| formula | case | theory | remark | result |
|---|---|---|---|---|
| near-interfacial F_i defect in an a-Al$_2$O$_3$/a-InGaZnO$_4$ stack | 6.3 Å into the amorphous InGaZnO4 from interface 2, bonded to 2 In at charge +1, bonded to 2 In + 1 Zn at charge -1 | HISS | one site in one model; includes a wider rearrangement of the stack; involves a charge at which the stack's own anions bond to each other; the defect moves or rebonds away from this site; not converged with the cell's size; its depth differs with its charge; the same calculation in HSE06 missed its lab check | +1/-1 CTL referenced to the VBM of amorphous InGaZnO$_4$ 1.92 eV |
| defect complex of C_O and H near the interface of amorphous HfO$_2$ on amorphous InGaZnO$_4$ | 3.1 Å into the amorphous InGaZnO4 from interface 1 | TASK | one site in one model; a metastable level in HSE06; the glass itself may hold the carrier; the passivant doesn't stay bonded at the defect; includes a wider rearrangement of the stack; an unsure charge correction; its depth differs with its charge; the same calculation in HSE06 missed its lab check | +6/+5 CTL referenced to the VBM of amorphous InGaZnO$_4$ 0.10 eV |